With isotropic Eliashberg theory in r2SCAN, we obtain for Sr2ZnSi3 (Fmmm) a superconducting transition temperature from isotropic Eliashberg theory of 6.8 K.

Calculations on ditantalum silicide (Ta2Si) (I4/mcm, No. 140) with DFT (PBEsol) yield an electron-phonon resistivity ρe-ph at 300 K in the lowest-resistivity direction (SOC included) of 30.34 μΩ·cm, an electrical resistivity anisotropy ratio (max/min) including spin-orbit coupling of 1.55, a phonon-limited resistivity at 77 K from the Ziman formula, including spin-orbit coupling of 6.67 μΩ·cm, a phonon-limited TCR at 300 K with SOC of 0.362 % per K, a Drude scattering time τ at 300 K (with SOC) of 16.2 fs and a ħω_p (PBEsol+SOC) of 2.76 eV.

With r2SCAN+rVV10, we obtain for ZnNi2Ba2 (R-3m, No. 166) a width of the hyperbolic energy window of 0.00 eV, a chroma C* of 1, a color coordinate L* of 75, an a* value of -1, a yellowness (b*) of 0.0 and a smallest principal plasma frequency ħω_p of 2.07 eV.

With r2SCANh, we obtain for Li2GeN2 (P21/c, No. 14) a calculated minimum direct band gap of 4.22 eV, a calculated band gap in the presence of spin-orbit coupling of 4.20 eV, a calculated density of 3.83 g/cm3 and an E_compound − E_competing phases of 30 meV atom⁻¹.

With r2SCAN meta-GGA, we obtain for SnTi3N2 (P63/mmc, No. 194) a formation energy of -1.41 eV/atom.

Calculations on potassium metaborate (KBO2) (R-3c, No. 167) with evGW0 yield a calculated band gap of 8.16 eV.

Calculations on Pt4YCa3 (Pm, No. 6) with r2SCAN meta-GGA yield a shear modulus of 32 GPa and a Young's modulus E of 83 GPa.

Calculations on Rh2TeO6 (P42/mnm, No. 136) with r2SCAN+U yield a V/N of 10.9 A^3/atom.

With r2SCAN+rVV10, we obtain for Ag2GeS3 (Cmc21, No. 36) a calculated density of 4.85 g/cm3, an E_compound − E_competing phases of 13 meV atom⁻¹ and a cohesive energy of 3.55 eV/atom. Experiment gives it a density of 4.82 g/cm³ (orthorhombic, experimental).

With r2SCAN+U, we obtain for vanadium dioxide (VO2) (C2, No. 5) a shear modulus of 62 GPa and a Young's modulus E of 165 GPa.

With HSE06 hybrid DFT, we obtain for PbFCl-type zirconium oxysulfide (temperature: 300) a κL,c (300 K, BTE, HSE06) of 11.31 W m-1 K-1.

With HSE06 hybrid DFT, we obtain for KZnAs (P63/mmc) a calculated band gap of 1.16 eV.

With r2SCAN meta-GGA, we obtain for the (011) surface plane of W2PbO8 (P2/c, No. 13) a surface energy of 0.43 J m⁻².

Calculations on RuCoSrO5 (C2/c, No. 15) with r2SCAN meta-GGA yield a calculated density of 5.31 g/cm3, an E_compound − E_competing phases of 37 meV atom⁻¹ and a cohesive energy of 5.10 eV/atom.

With phonons at Γ and the response to a field (r2SCAN+rVV10), we obtain for PdSrTeO6 (P312, No. 149) a static relative permittivity supplied to AMSET of 9.4 and an effective polar-mode energy Epo of 43 meV.

With r2SCAN meta-GGA, we obtain for Ir3Y4Ge (Amm2, No. 38) a shear modulus of 32 GPa and a Young's modulus E of 86 GPa.

Calculations on Zr2SeS2 (C2/m, No. 12) with DFT (PBEsol) yield a V/N of 20.6 A^3/atom.

With HSEsol, we obtain for MgCa3Se4 (P4/mmm, No. 123) an εs of 27.7.

With linear response in r2SCAN, we obtain for Hf5ZrC4 (C2/m) an electron-phonon coupling strength of 1.19.

Calculations on the (0001) surface of Sr4Cd3Si5 (P-6m2) with r2SCAN meta-GGA yield a surface energy of 0.91 J m⁻².

Calculations on hafnium nitride (HfN) (P63/mmc, No. 194) with r2SCAN meta-GGA yield a calculated density of 13.75 g/cm3, a cohesive energy of 7.49 eV/atom and a N(EF) of 0.099 per eV per atom. Experiment gives HfN (Fm-3m) a density of 14 g/cm³. Experiment gives HfN (NaCl type, Fm-3m) a cohesive energy of 7.99 eV per atom.

With Boltzmann equation in r2SCAN, we obtain for calcite-type InBO3 (R-3c) a relative coherence contribution to the lattice thermal conductivity at 300 K (BTE, r2SCAN) of 1.69 %, a ratio of κL in the most conductive direction to that in the least conductive at 300 K (Boltzmann transport, r²SCAN) of 1.01, a lowest directional κL at 300 K (r2SCAN, phonon BTE) of 16.56 W m-1 K-1, a mean fractional phonon linewidth at T = 300 K from r²SCAN Boltzmann transport calculations of 1.06 % and an average lattice thermal conductivity at 300 K from the Boltzmann transport equation with r2SCAN of 16.64 W m-1 K-1.

Calculations on AgSc2Si2 (P4/mbm, No. 127) with r2SCAN+rVV10 yield a calculated density of 4.78 g/cm3, an E_compound − E_competing phases of 36 meV atom⁻¹, a cohesive energy of 4.92 eV/atom and a N(EF) of 0.50 per eV per atom.

Calculations on ordered CaTe0.25Se0.75 (R3m, No. 160) (temperature: 300) with Boltzmann equation in the hybrid HSE06 yield a mean phonon thermal conductivity at 300 K from Boltzmann transport with the HSE06 hybrid functional of 3.31 W m-1 K-1, a smallest eigenvalue of κ_lat (HSE06, phonon BTE, T = 300 K) of 1.93 W m-1 K-1, an anisotropy factor κ_lat(max)/κ_lat(min) at T = 300 K from the BTE with the HSE06 hybrid functional of 2.07, a phonon ⟨Γ/ω⟩ at 300 K (HSE06, BTE) of 1.66 % and an off-diagonal fraction κOD/κL at 300 K from phonon Boltzmann transport at the HSE06 level of 2.54 %.